Simulation summary

crystal & space group & system & theory & remark & result \\
\hline
Ga$_{3}$AlPAs$_{2}$Sb & Cm & - & PBE & - & mean nearest-neighbour (NN) distance of gallium for a coordination number of 4 2.517 Å; mean nearest-neighbour (NN) distance of aluminum for a coordination number of 4 2.509 Å \\
InNa$_{3}$(100) & I4/mmm & film thickness 4.8 Å & PBEsol & - & γ$_{surf}$ 0.28 J/m² \\
MnHgO$_{3}$ & Pm$\bar{3}$m & - & r²SCAN & doubtful & density of states within about 0.4 eV of the Fermi energy 0.161 states/eV per atom; spin polarization ratio near the Fermi energy 21.20 % \\
Cu3Au-type Rh$_{3}$Hf & - & neutral antisite Hf on the Rh sublattice (HfRh), Hf-rich limit, 32-atom supercell & PET-OMAD-S (machine-learned potential) & - & E$_{f}$ -1.07 eV \\
Al$_{2}$Cu$_{3}$Ni$_{3}$ & P$\bar{4}$m2 & neutral Al vacancy (VAl), periodic cell with 32 atoms & r²SCAN & - & density of states within about 0.4 eV of the Fermi energy 0.385 states/eV per atom \\
monoclinic Al$_{2}$InGaTeSe$_{3}$ & Cm, monoclinic & two-dimensional structure, 2-layer & PBE+D3(BJ) & doubtful & conduction band minimum below the vacuum level 4.16 eV \\
InGaSSe & R3m & sheet, 2 layers & PBE+D3(BJ) & - & energy of cleavage 0.32 J/m² \\
Bi1 Ge1 Sb1 Te4 & R3m & - & r2SCAN+rVV10 & doubtful: it includes the strain energy of another functional's geometry & heat of formation -0.15 eV per atom \\
Y2GeSiO7 & Cm & F substituting for O (site 5 of 5), 1 in 21 & LDA & doubtful: it includes the strain energy of another functional's geometry & energy of substitution 2.05 eV \\
Mo$_{3}$S$_{4}$Te$_{2}$ & Cm & - & PBE+D3(BJ) & - & a-axis length 12.77 Å; lattice parameter b 3.268 Å; c-axis length 9.879 Å; D$_{calc}$ 6.391 g/cc; avg. NN distance r$_{NN}$ 2.467 Å; conventional unit cell angle β 122.2 degrees \\
Ti2InC & P63/mmc & (11-20) surface, 7.8 Å film & PBE & - & E$_{vac}$ − E$_{F}$ 3.33 eV \\
SnPbO$_{2}$ & P2$_{1}$/m & two-dimensional crystal, 1-layer slab & PBE & doubtful: it includes the strain energy of another functional's geometry & heat of formation -1.05 eV per atom \\